First-principles data

Task: estimate the r2SCAN+DMFT at 600 K with a fixed double counting, paramagnetic result for Ti<sub>8</sub>ReFe<sub>7</sub> (Pm-3m, no. 221) (double counting: fixed, bands: r2scan, kelvin: 600).
Answer: energy gap from paramagnetic DMFT 0.0 eV, mass enhancement m*/m from DFT+DMFT 1.15, Sommerfeld coefficient γ per formula unit from DMFT 10.8 mJ/(mol K²), DMFT long-time local moment along one axis in the paramagnetic state, maximum over sites 0.06 μ_B and largest DMFT instantaneous local moment m<sub>inst</sub> along the spin quantisation axis 1.59 μ_B

Q: What does DFT-PBEsol give for LiMgTi<sub>4</sub>V<sub>2</sub>N<sub>8</sub> (C222, no. 21)?
A: The K<sub>0</sub> is 269 GPa.

Q: What does r2SCAN+rVV10 give for La<sub>2</sub>Th<sub>2</sub>Pu (I4/mmm, no. 139)?
A: The largest site-resolved magnetic moment is 5.21 μ_B, the volume magnetization μ<sub>0M</sub> is 0.00 T, the magnitude of the spin polarization at the Fermi level is 0.00 % and the ferromagnetic stabilization energy relative to the lowest competing magnetic order is -106.9 meV per magnetic atom.

Q: What does DFT-r2SCAN give for FeAgAl<sub>2</sub> (Pmmn, no. 59)?
A: The cell volume per atom is 14 Å³ per atom.

Q: What does DFT-r2SCAN give for Pt<sub>9</sub>Si (C2/m, no. 12)?
A: The cell volume per atom is 15 Å³ per atom.

Task: estimate the r2SCAN+rVV10 result for HgZn<sub>4</sub>Se<sub>5</sub> (10-3) (P2<sub>1</sub>, no. 4).
Answer: γ<sub>surf</sub> 0.5 J/m²

Q: What does PBEsol+DMFT at 600 K with a fixed double counting, paramagnetic give for NbVFeAl<sub>5</sub> (I4mm, no. 107) (double counting: fixed, bands: pbesol, kelvin: 600)?
A: The energy gap from paramagnetic DMFT is 0.0 eV, the DMFT long-time local moment along one axis in the paramagnetic state, maximum over sites is 1.81 μ_B and the largest DMFT instantaneous local moment m<sub>inst</sub> along the spin quantisation axis is 2.26 μ_B.

Q: What does DFT-r2SCAN give for Nb2PdSn2 (Pbcm)?
A: The density is 8.99 g/cm3, the formation energy with respect to competing phases is 46 meV/atom, the E<sub>coh</sub> per atom is 4.98 eV/atom and the DOS at the Fermi level is 0.50 per eV per atom.

Q: What does DFT-r2SCAN give for Mn3Al5 (I4/mmm)?
A: The K<sub>0</sub> is 99 GPa.

Q: What does DFT-HSE06 give for Tc<sub>2</sub>ZnSi<sub>3</sub> (P4/nmm, no. 129)?
A: The calculated band gap E<sub>g</sub> is 0.0 eV.

Task: estimate the PBEsol+DMFT at 600 K with a fixed double counting result for Y<sub>2</sub>AgV<sub>9</sub>S<sub>18</sub> (C2/m, no. 12) (double counting: fixed, bands: pbesol, kelvin: 600).
Answer: smaller of the magnetic-ion shares of the valence and conduction band edge states in DMFT, taken as 0 when no gap exists or a wide band sets it 0.00 %

Q: What does DFT-r2SCAN give for HfOsB<sub>2</sub> (Pnma, no. 62)?
A: The K<sub>0</sub> is 269 GPa.